DFT results

We ran PET-OMat-S (machine-learned potential) on Si$_{6}$Ge$_{3}$CSn$_{2}$ (No. 8) (remark: doubtful: the cell and its end members may not have kept one structure) and found that its enthalpy of mixing ΔH$_{mix}$ from the Cm end members Si$_{3}$Ge$_{2}$Sn and Si$_{3}$C$_{2}$Sn is 47.73 meV per atom. We ran rev-vdW-DF2 on Si$_{6}$GeC$_{3}$Sn$_{2}$ (No. 8) (remark: doubtful: the cell and its end members may not have kept one structure) and found that its enthalpy of mixing ΔH$_{mix}$ from the Cm end members Si$_{3}$Ge$_{2}$Sn and Si$_{3}$C$_{2}$Sn is -61.33 meV per atom.